Calculated properties

orthorhombic GaAl₂P₃ in Cmc2₁, no. 36; GGA-PBEsol; lowest optical phonon frequency at Γ (imaginary shown as negative): 79.05 1/cm; average lattice thermal conductivity at 300 K: 36.56 W/(m·K); average lattice thermal conductivity of the isotopically pure crystal at 300 K: 37.29 W/(m·K)
rhombohedral Pb₂Sn₂MgTe₅ in R3m, no. 160; r²SCAN; lowest optical phonon frequency at Γ (imaginary shown as negative): 23.54 1/cm
GeSi4 in I-4m2; HSE; lowest optical phonon frequency at Γ (imaginary shown as negative): 89.24 1/cm
CaPb2SnTe4 in P4/mmm, +1.2% biaxial strain in the (001) plane; r²SCAN; lowest optical phonon frequency at Γ (imaginary shown as negative): -55.15 1/cm
tetragonal SrAg₂S₂ in I4₁/amd, no. 141, -1% uniaxial strain along [110]; HSE; lowest optical phonon frequency at Γ (imaginary shown as negative): 19.67 1/cm
Ge2TeSe4S2 in C2, -3% uniaxial strain along [010]; rVV10; lowest optical phonon frequency at Γ (imaginary shown as negative): 52.72 1/cm
monoclinic WMo₂S₂Se₄ in Cm, no. 8; GFN1-xTB (tight binding); lowest optical phonon frequency at Γ (imaginary shown as negative): 81.10 1/cm
orthorhombic Cu₂SiS₂Te in Imm2, no. 44, at 8 GPa; GGA-PBEsol; lowest optical phonon frequency at Γ (imaginary shown as negative): 57.16 1/cm
rhombohedral ordered Mg₀.₂Cd₀.₈Se in R3m, no. 160, +2.4% biaxial strain in the (0001) plane, other dimensions held; GGA-PBEsol; lowest optical phonon frequency at Γ (imaginary shown as negative): 25.69 1/cm
TiPt2 in Immm; r²SCAN; lowest optical phonon frequency at Γ (imaginary shown as negative): 87.92 1/cm
BaPb2 in P-3m1; GGA-PBEsol; lowest optical phonon frequency at Γ (imaginary shown as negative): 76.44 1/cm
rhombohedral Lu₂C₃N₆ in R3̄c, no. 167, on the lattice of Sc2C3N6; r²SCAN; lowest optical phonon frequency at Γ (imaginary shown as negative): -42.57 1/cm
trigonal ScAl₂N₃ in P3m1, no. 156, at 16 GPa; GGA-PBEsol; lowest optical phonon frequency at Γ (imaginary shown as negative): 95.21 1/cm
Ru5Ni in P-6m2; PET-OMat-S (machine-learned potential); lowest optical phonon frequency at Γ (imaginary shown as negative): 81.93 1/cm
ZnZrRuRh in F-43m; PET-OMat-S (machine-learned potential); lowest optical phonon frequency at Γ (imaginary shown as negative): 154.0 1/cm
CaAuZn2Si in I4mm; GGA-PBEsol; lowest optical phonon frequency at Γ (imaginary shown as negative): 83.56 1/cm
cubic ZrNbMoIr in F4̄3m, no. 216; MACE-MPA-0 (machine-learned potential); lowest optical phonon frequency at Γ (imaginary shown as negative): 142.3 1/cm
tetragonal Sr₄AsBiO in I4mm, no. 107; MACE-MPA-0+D3(BJ) (machine-learned potential); lowest optical phonon frequency at Γ (imaginary shown as negative): 59.53 1/cm
monoclinic ordered Mo₀.₂₅W₀.₇₅O₃ in Pm, no. 6, +1.6% biaxial strain in the (001) plane, other dimensions held; PET-MAD-S 1.6 (machine-learned potential); lowest optical phonon frequency at Γ (imaginary shown as negative): -180.1 1/cm
orthorhombic GaAl₃As₃Bi in Pmm2, no. 25; GGA-PBEsol; lowest optical phonon frequency at Γ (imaginary shown as negative): 41.96 1/cm; average lattice thermal conductivity at 300 K: 14.16 W/(m·K); average lattice thermal conductivity of the isotopically pure crystal at 300 K: 14.24 W/(m·K)
orthorhombic ordered K₀.₇₅Rb₀.₂₅I in Cmmm, no. 65; r2SCAN+D4; lowest optical phonon frequency at Γ (imaginary shown as negative): 28.69 1/cm; average high-frequency dielectric constant: 2.729; long-wavelength refractive index n∞ averaged over polarisation directions: 1.652
tetragonal Sr₂MnSnO₆ in I4/m, no. 87, -2.4% biaxial strain in the (001) plane; HSE; lowest optical phonon frequency at Γ (imaginary shown as negative): 114.5 1/cm
rhombohedral CsK₂BiF₆ in R3, no. 146; r²SCAN; lowest optical phonon frequency at Γ (imaginary shown as negative): 56.60 1/cm
orthorhombic BaAgAuGa₂ in Imm2, no. 44; PET-OMat-S (machine-learned potential); lowest optical phonon frequency at Γ (imaginary shown as negative): 41.78 1/cm